DFT results

orthorhombic Sr3VN3 [Cmcm] | PBEsol+DMFT | maximum dynamically screened moment of a d shell in the paramagnetic state 0.000 μ_B | max. instantaneous d moment 1.531 μ_B
tetragonal BaIrRhP2 [I-4m2], (100) surface, thickness t = 3.9 Å | PBEsol+DMFT | maximum dynamically screened moment of a d shell in the paramagnetic state 0.123 μ_B | max. instantaneous d moment 1.162 μ_B | QP mass enhancement 1.054
monoclinic Cd2MnSbO6 [C2/m] | PBEsol+DMFT (remark: not the ground state) | maximum dynamically screened moment of a d shell in the paramagnetic state 3.905 μ_B | max. instantaneous d moment 3.981 μ_B
tetragonal ScFeGe [P4/nmm] | PBEsol+DMFT | maximum dynamically screened moment of a d shell in the paramagnetic state 1.786 μ_B | max. instantaneous d moment 2.344 μ_B
infinite-layer SrCuO2, sodium on the strontium site, 1-in-8 replacement | PBEsol+DMFT | maximum dynamically screened moment of a d shell in the paramagnetic state 0.290 μ_B | max. instantaneous d moment 0.824 μ_B
WNi2 [Immm] | PBEsol+DMFT | maximum dynamically screened moment of a d shell in the paramagnetic state 0.054 μ_B | max. instantaneous d moment 1.046 μ_B | QP mass enhancement 1.206
Mn2Hg5 [P4/mbm], (100) surface, 14.6 Å film | PBEsol+DMFT | maximum dynamically screened moment of a d shell in the paramagnetic state 3.758 μ_B | max. instantaneous d moment 3.832 μ_B
monoclinic Zr2NiSi2 [C2/m], (010) surface, thickness t = 3.9 Å | PBEsol+DMFT | maximum dynamically screened moment of a d shell in the paramagnetic state 0.045 μ_B | max. instantaneous d moment 1.010 μ_B | QP mass enhancement 1.063
tetragonal Pt2Ni3 [I4/mmm], (101) surface, thickness t = 5.3 Å | PBEsol+DMFT | maximum dynamically screened moment of a d shell in the paramagnetic state 0.804 μ_B | max. instantaneous d moment 1.066 μ_B | QP mass enhancement 3.681
In2S3 [R-3c], Nb substituting for In, 1 in 12 | PBEsol+DMFT | maximum dynamically screened moment of a d shell in the paramagnetic state 1.121 μ_B | max. instantaneous d moment 1.944 μ_B
orthorhombic W2Mo [Cmcm], (001) surface, thickness t = 11.1 Å | PBEsol+DMFT | maximum dynamically screened moment of a d shell in the paramagnetic state 0.113 μ_B | max. instantaneous d moment 1.771 μ_B | QP mass enhancement 1.037
rhombohedral Ti2V2C3N [R-3m], (11-20) surface, thickness t = 4.4 Å | PBEsol+DMFT | maximum dynamically screened moment of a d shell in the paramagnetic state 0.202 μ_B | max. instantaneous d moment 1.787 μ_B | QP mass enhancement 1.193
dinickel silicide, thin film exposing the (100) face, thickness ~8 Å, Pd replacing the outermost Ni atoms | PBEsol+DMFT | maximum dynamically screened moment of a d shell in the paramagnetic state 0.034 μ_B | max. instantaneous d moment 0.980 μ_B | QP mass enhancement 1.164
L12 TiCo3 [Pm-3m], Li substituting for Co, 1 in 24 | PBEsol+DMFT | maximum dynamically screened moment of a d shell in the paramagnetic state 0.427 μ_B | max. instantaneous d moment 1.623 μ_B
tetragonal CrPd5P [P4/mmm] | PBEsol+DMFT | maximum dynamically screened moment of a d shell in the paramagnetic state 4.304 μ_B | max. instantaneous d moment 4.399 μ_B
Na2InRhO4 [P2/m] | PBEsol+DMFT | maximum dynamically screened moment of a d shell in the paramagnetic state 0.026 μ_B | max. instantaneous d moment 0.992 μ_B